DFT results

Q: What does PBEsol give for half-Heusler ZrCoBi?
A: The bulk elastic modulus is 134 GPa.

Task: estimate the MACE-MPA-0 (machine-learned potential) result for rock-salt CdTe (Fm-3m).
Answer: G_Hill 18.98 GPa, polycrystalline Young's modulus (Hill) 49.82 GPa, stiffness matrix element C11 75.06 GPa, stiffness matrix element C12 28.78 GPa, stiffness matrix element C44 16.63 GPa and ν_VRH 0.312
In experiments on CdTe (F-43m), the shear modulus is 14.2 GPa. In experiments on CdTe (zincblende, F-43m), the Young's modulus is 37 GPa and the Poisson's ratio is 0.41.

Task: estimate the SevenNet-l3i5 (machine-learned potential) result for bromine incorporated on the fluorine sublattice (Br_F) in CaAgF₄ (I4/mcm) (1/16 substitution).
Answer: ΔE_sub 2.72 eV

Task: estimate the r2SCAN result for the (110) surface of CrRu5Al4 (P4/mmm) (8.4 Å film).
Answer: E_surf 2.49 J/m^2